Simulation summary

When Sc3SiSe2 (C2/c) is calculated with DFT (r2SCAN), the enthalpy of formation is -1.54 eV per atom.

We ran r2SCAN with the gap of HSE06, with independent particles on wolframite-type InTaO4 and found that its extinction coefficient κ of the film at a wavelength of 532 nm is 0.00 and its film refractive index at 532 nm is 2.11.

When Ca2B2O5 (P21/c) is calculated with hybrid DFT (HSE06), the calculated E_gap is 6.52 eV.

When MnAs2O6 (P-31m) is calculated with DFT (r2SCAN), the maximum phonon frequency ω_max at the Gamma point (no NAC) is 735 cm^-1, the fraction of the total IR intensity in the strongest line is 44 %, the IIR of the most intense line is 2732 km/mol per formula unit, the volume-normalized sum of all IR mode intensities is 65.57 km/mol per Å³ and the frequency of the most intense IR-active mode is 534 cm^-1.